1. SrAuBi (space group P6_3/mmc, no. 194), (10-10) in-plane biaxial strain of -1%: DFT-PBE lowest optical-branch frequency at the BZ center (negative for an imaginary mode) -29.74 cm⁻¹
2. ordered Sn0.375Si0.625 (space group P-43m, no. 215), under uniaxial strain of +1.2% in the [111] direction: MACE-MPA-0 (machine-learned potential) lowest optical-branch frequency at the BZ center (negative for an imaginary mode) 79.21 cm⁻¹
3. BaCaZr2O6 (space group Amm2, no. 38): SevenNet-l3i5 (machine-learned potential) lowest optical-branch frequency at the BZ center (negative for an imaginary mode) -93.86 cm⁻¹
4. Be2LiZnAl2 (space group Pm): PET-OMat-S (machine-learned potential) lowest optical-branch frequency at the BZ center (negative for an imaginary mode) -257.3 cm⁻¹
5. Sn2PbSi (space group P2_1/m, no. 11): MACE-MPA-0 (machine-learned potential) lowest optical-branch frequency at the BZ center (negative for an imaginary mode) 23.28 cm⁻¹
6. TiCu (space group P-6m2, no. 187): DFT (LDA) lowest optical-branch frequency at the BZ center (negative for an imaginary mode) 125.8 cm⁻¹
7. PbZr3O4F6 (space group Fm-3m), at 12 GPa: DFT-PBEsol lowest optical-branch frequency at the BZ center (negative for an imaginary mode) 70.54 cm⁻¹
8. CoAl3 (space group Pm-3m, no. 221), under uniaxial strain of +3% in the [111] direction: AM05 lowest optical-branch frequency at the BZ center (negative for an imaginary mode) 112.9 cm⁻¹
9. Mn2ZnHgSb4 (space group P-3m1): MACE-MPA-0 (machine-learned potential) (remark: not the ground state) lowest optical-branch frequency at the BZ center (negative for an imaginary mode) 18.62 cm⁻¹
10. SrCaSn2O6 (space group I-42m, no. 121): rigid-ion Morse (force field) lowest optical-branch frequency at the BZ center (negative for an imaginary mode) -96.76 cm⁻¹
11. zinc-blende cuprous chloride, under uniaxial strain of +2% in the [001] direction: GFN1-xTB (tight binding) lowest optical-branch frequency at the BZ center (negative for an imaginary mode) 214.8 cm⁻¹
12. Sr2HfTiO6 (space group I4/m, no. 87): MACE-MPA-0 (machine-learned potential) lowest optical-branch frequency at the BZ center (negative for an imaginary mode) -39.68 cm⁻¹